Calculated properties

According to r2SCAN, Y11CrF36 in P1 has a mass density of 5.17 g/cm3, a signed distance to the hull of all other phases (positive above) of 61 meV atom⁻¹ and a cohesive energy Ec of 5.99 eV per atom.

At the r2SCAN level, Ba2Cd3Bi4 in Cmce shows a mass density of 8.28 g/cm3, a signed distance to the hull of all other phases (positive above) of 14 meV atom⁻¹, a cohesive energy Ec of 2.41 eV per atom and a DOS(EF) of 0.33 per eV per atom.

At the r2SCAN level, ordered In0.5Al0.5Sb in P-4m2 shows a mass density of 4.98 g/cm3, a signed distance to the hull of all other phases (positive above) of 9 meV atom⁻¹ and a cohesive energy Ec of 3.02 eV per atom.

According to r2SCAN, TiNiAs2 in Pnma has a mass density of 7.07 g/cm3, a signed distance to the hull of all other phases (positive above) of 41 meV atom⁻¹, a cohesive energy Ec of 4.42 eV per atom and a DOS(EF) of 0.49 per eV per atom.

According to r2SCAN, GaGeO2 in R-3m has a mass density of 6.13 g/cm3, a signed distance to the hull of all other phases (positive above) of 183 meV atom⁻¹, a cohesive energy Ec of 4.56 eV per atom and a DOS(EF) of 0.10 per eV per atom.

At the r2SCAN level, Tm2PdGe in P21/m shows a mass density of 9.86 g/cm3, a signed distance to the hull of all other phases (positive above) of 3 meV atom⁻¹ and a DOS(EF) of 0.14 per eV per atom.

At the r2SCAN level, MnCuZn6 in P4/mmm shows a mass density of 7.85 g/cm3, a signed distance to the hull of all other phases (positive above) of 27 meV atom⁻¹, a cohesive energy Ec of 2.06 eV per atom and a DOS(EF) of 0.27 per eV per atom.

According to r2SCAN, Ce2NiGe3 in P6/mmm has a mass density of 7.24 g/cm3, a signed distance to the hull of all other phases (positive above) of -14 meV atom⁻¹, a cohesive energy Ec of 4.85 eV per atom and a DOS(EF) of 0.62 per eV per atom.